At the r2SCAN level, orthorhombic Fe<sub>11</sub>Ni<sub>9</sub>Si<sub>12</sub> (Amm2) shows a shear modulus μ of 78 GPa and an E of 205 GPa.